First-principles data

the aqueous cleavage of the Ge-Ge bond of Ge(GeH3)(OH)2-GeH3 (a cluster model of germanium) by HF with HCl (3 further explicit waters, etchant at 1 mol/L, its parts already together, associative path) was studied in ωB97M-V/C-PCM//B3LYP-D4 (remark: this method missed its lab check), where its Gibbs free energy of the reactant complex relative to the separated reactants at 25 °C equals 5.2 kJ mol⁻¹.
Within ωB97M-V/SMD//B3LYP-D4, the breaking by OH⁻ in the presence of N(CH<sub>3</sub>)<sub>4</sub>⁺, in water, of the Si-Si bond of a corner SiH-Si on a ten-atom silicon cage capped with H (a (111)-face cluster model of silicon) (3 further explicit waters, etchant at 1 mol/L, its parts already together, associative path) (remark: this method missed its lab check) is found to have a Gibbs free energy of the reactant complex relative to the separated reactants at 25 °C of 25.6 kJ mol⁻¹, a first transition-state free energy referenced to the reactants at infinite separation (silicon–oxygen bond formation, 25 °C) of 49.8 kJ mol⁻¹, a free energy of intermediate 1 (adduct) at 25 °C with respect to the separated reactants of 20.3 kJ mol⁻¹, a relative Gibbs energy ΔG of INT2 (bond cleaved, incoming group bound to the central atom, 25 °C, separated reactants as zero) of 21.8 kJ mol⁻¹, a G(TS3, H transfer) − G(isolated reactants) at 25 °C of 45.4 kJ mol⁻¹ and a ΔG(separated reactants → product complex) at 25 °C of -48.8 kJ mol⁻¹.
Within ωB97M-V/C-PCM//B3LYP-D4, Si-Si bond cleavage in Si(SiH<sub>3</sub>)(OH)<sub>2</sub>-SiH<sub>3</sub> (a cluster model of silicon) by OH⁻ in aqueous solution (6 further explicit waters, etchant at 1 mol/L, associative path) (remark: this method missed its lab check) is found to have a Gibbs free energy of the reactant complex relative to the separated reactants at 25 °C of -25.7 kJ mol⁻¹, a relative Gibbs free energy of TS1 (Si-O bond forming and 2 H transfers, 25 °C, separated reactants set to zero) of 27.2 kJ mol⁻¹, a free energy of intermediate 1 (adduct) at 25 °C with respect to the separated reactants of -1.2 kJ mol⁻¹, a Gibbs energy change from the separated reactants to transition state 2 (Si–Si bond scission) at 25 °C of 7.9 kJ mol⁻¹, a relative Gibbs energy ΔG of INT2 (bond cleaved, incoming group bound to the central atom, 25 °C, separated reactants as zero) of -27.5 kJ mol⁻¹ and a G(TS3, H transfer) − G(isolated reactants) at 25 °C of -24.0 kJ mol⁻¹.
Within r2SCAN-D4/SMD//B3LYP-D4, SiH(NH<sub>2</sub>)<sub>2</sub>-H + H<sub>2</sub>O<sub>2</sub> in water, oxidation at the Si-H bond (cluster model of hydrogen-rich nitride or polysilazane) (3 further explicit waters, etchant at 1 mol/L, multistep oxidation) (remark: this method missed its lab check) is found to have a Gibbs free energy of the reactant complex relative to the separated reactants at 25 °C of 10.4 kJ mol⁻¹, a relative Gibbs free energy of TS1 (Si-O bond forming and 2 H transfers, 25 °C, separated reactants set to zero) of 45.6 kJ mol⁻¹, a free energy of intermediate 1 (adduct) at 25 °C with respect to the separated reactants of 32.0 kJ mol⁻¹, a Gibbs free energy of the second intermediate (adduct) relative to the separated reactants at 25 °C of -18.3 kJ mol⁻¹, a Gibbs free energy of TS3 (Si–O bond formation with H transfer) relative to the separated reactants at 25 °C of 26.8 kJ mol⁻¹ and a Gibbs free energy of the third intermediate (adduct) relative to the separated reactants at 25 °C of 7.9 kJ mol⁻¹.
Within ωB97M-V/C-PCM//B3LYP-D4, aqueous cleavage of the Ge-O bond in Ge(GeH<sub>3</sub>)(OH)<sub>2</sub>-OGeH<sub>3</sub> (cluster model of germanium's native oxide) by H<sub>3</sub>PO<sub>4</sub> (3 further explicit waters, etchant at 1 mol/L, associative path) (remark: this method missed its lab check) is found to have a Gibbs free energy of the reactant complex relative to the separated reactants at 25 °C of 0.2 kJ mol⁻¹, a first transition-state free energy with respect to infinitely separated reactants (germanium–oxygen bond formation and hydrogen transfer, 25 °C) of 58.5 kJ mol⁻¹, a ΔG(separated reactants → intermediate adduct) at 25 °C of 26.8 kJ mol⁻¹ and a ΔG(separated reactants → product complex) at 25 °C of 18.7 kJ mol⁻¹.
the aqueous cleavage of the Si-N bond of SiF3-N(SiH3)2 (a cluster model of silicon nitride) by water (no further explicit waters, etchant at 1 mol/L, associative path) was studied in DLPNO-CCSD(T)/CBS//B3LYP-D4 plus ωB97M-V/SMD solvation (remark: this method missed its lab check), where its Gibbs free energy of the reactant complex relative to the separated reactants at 25 °C equals 21.3 kJ mol⁻¹, its first transition-state free energy referenced to the reactants at infinite separation (silicon–oxygen bond formation, 25 °C) equals 31.0 kJ mol⁻¹, its free energy of intermediate 1 (adduct) at 25 °C with respect to the separated reactants equals 30.9 kJ mol⁻¹, its TS2 free energy referenced to the free reactants (H-transfer step, T = 25 °C) equals 124.5 kJ mol⁻¹, its Gibbs free energy of the second intermediate (adduct) relative to the separated reactants at 25 °C equals 9.5 kJ mol⁻¹ and its Gibbs energy ΔG of the Si–N bond-breaking transition state TS3 at 25 °C referenced to infinitely separated reactants equals 13.2 kJ mol⁻¹.
the aqueous oxidation of the Si-Ge bond of Si(OH)2-Ge on an edge of a ten-atom cage cut from silicon and capped with H, as on a (100) face, with Si elsewhere (a cluster model of SiGe) by H2O2 (3 further explicit waters, etchant at 1 mol/L, multistep oxidation) was studied in LC-ωPBE-D3(BJ)/SMD//B3LYP-D4 (remark: this method missed its lab check), where its Gibbs free energy of the reactant complex relative to the separated reactants at 25 °C equals 15.2 kJ mol⁻¹, its free energy of intermediate 1 (adduct) at 25 °C with respect to the separated reactants equals 70.3 kJ mol⁻¹, its ΔG‡ of TS2 (2 H transfers) measured from the separated reactants at 25 °C equals 74.9 kJ mol⁻¹, its Gibbs free energy of the second intermediate (adduct) relative to the separated reactants at 25 °C equals 51.4 kJ mol⁻¹, its Gibbs energy of the third transition state relative to the separated reactants (Ge-O forms, Si-Ge breaks, O-O breaks and 3 H transfers, 25 °C) equals 102.1 kJ/mol and its ΔG(separated reactants → product complex) at 25 °C equals -425.9 kJ mol⁻¹.
Si–Si scission by aqueous N(CH<sub>3</sub>)<sub>4</sub>⁺/OH⁻ in Si(SiH<sub>3</sub>)<sub>3</sub>-SiH<sub>3</sub> (Si cluster model) (3 further explicit waters, etchant at 1 mol/L, its parts already together, associative path) was studied in PBE0-D3(BJ)/SMD//B3LYP-D4 (remark: this method missed its lab check), where its Gibbs free energy of the reactant complex relative to the separated reactants at 25 °C equals 28.1 kJ mol⁻¹, its first transition-state free energy referenced to the reactants at infinite separation (silicon–oxygen bond formation, 25 °C) equals 53.9 kJ mol⁻¹, its free energy of intermediate 1 (adduct) at 25 °C with respect to the separated reactants equals 44.3 kJ mol⁻¹, its Gibbs energy change from the separated reactants to transition state 2 (Si–Si bond scission) at 25 °C equals 64.2 kJ mol⁻¹, its relative Gibbs energy ΔG of INT2 (bond cleaved, incoming group bound to the central atom, 25 °C, separated reactants as zero) equals 54.7 kJ mol⁻¹ and its G(TS3, H transfer) − G(isolated reactants) at 25 °C equals 52.4 kJ mol⁻¹.
Within ωB97M-V/SMD//B3LYP-D4, acid-assisted Si–F hydrolysis of Si(OH)<sub>3</sub>-F in water (acid: H<sub>3</sub>O⁺) (no further explicit waters, etchant at 1 mol/L, associative path) (remark: this method missed its lab check; with so few waters the separated reactants lie too high, so the etchant seems too reactive) is found to have a Gibbs free energy of the reactant complex relative to the separated reactants at 25 °C of 5.2 kJ mol⁻¹, a first transition-state free energy with respect to infinitely separated reactants (silicon–oxygen bond formation and hydrogen transfer, 25 °C) of 51.4 kJ mol⁻¹, a ΔG(separated reactants → intermediate adduct) at 25 °C of 28.4 kJ mol⁻¹, a G(TS2) − G(separated reactants) for Si–F bond breaking with H transfer at 25 °C of 140.1 kJ mol⁻¹ and a ΔG(separated reactants → product complex) at 25 °C of 84.2 kJ mol⁻¹.
Si–N bond cleavage by aqueous H<sub>2</sub>PO<sub>4</sub>⁻ in the silicon nitride cluster model Si(NH<sub>2</sub>)F<sub>2</sub>-N(SiH<sub>3</sub>)<sub>2</sub> (3 further explicit waters, etchant at 1 mol/L, associative path) was studied in ωB97M-V/C-PCM//B3LYP-D4 (remark: this method missed its lab check), where its Gibbs free energy of the reactant complex relative to the separated reactants at 25 °C equals 27.0 kJ mol⁻¹, its free energy of intermediate 1 (adduct) at 25 °C with respect to the separated reactants equals -8.5 kJ mol⁻¹, its ΔG‡ of TS2 (2 H transfers) measured from the separated reactants at 25 °C equals 10.5 kJ mol⁻¹, its Gibbs free energy of the second intermediate (adduct) relative to the separated reactants at 25 °C equals -26.1 kJ mol⁻¹, its ΔG‡ for Si-O bond formation via TS3 measured from the separated reactants at 25 °C equals -5.7 kJ mol⁻¹ and its Gibbs free energy of the third intermediate (adduct) relative to the separated reactants at 25 °C equals -29.0 kJ mol⁻¹.